First-principles data

Within DFT (LDA), a (001)-oriented rocksalt AgCl surface (10.9 Å film) (remark: doubtful: it includes the strain energy of another functional's geometry) is found to have a surface energy of 0.3 J/m².
Within DFT (PBEsol), the (0001) surface of beta-Ge3N4 (space group P63/m) (7.7 Å film) is found to have a surface energy of 2.2 J/m².
a (11-20)-oriented ordered PbSe0.2Te0.8 surface (space group R-3m) (4.5 Å film) was studied in MACE-MPA-0 (machine-learned potential), where its surface energy equals 0.2 J/m².
The (010) surface of ZrTiO4 (space group Pc) (9.9 Å film) was studied in WC (remark: doubtful: it includes the strain energy of another functional's geometry), where its surface energy equals 1.0 J/m².